yttrium(II) oxide (Fm3̄m); r2SCAN; net spin moment 0.00 μB per atom
LaZr₂VO₈ (I4̄2m); r2SCAN; net spin moment 0.00 μB per atom
TaAsO5 (C2); r2SCAN; net spin moment 0.00 μB per atom
Zr3Bi (Cmcm); r2SCAN; net spin moment 0.00 μB per atom
LiCuZnGeS₄ (I4̄); r2SCAN; net spin moment 0.00 μB per atom
K₂ZnZrSe₄ (C2/m); r²SCAN+rVV10; net spin moment 0.00 μB per atom
Zr₂CTe₂ (P3̄m1); r2SCAN; net spin moment 0.00 μB per atom
CaPbFeAlO5 (P212121); r²SCAN+U; net spin moment 0.00 μB per atom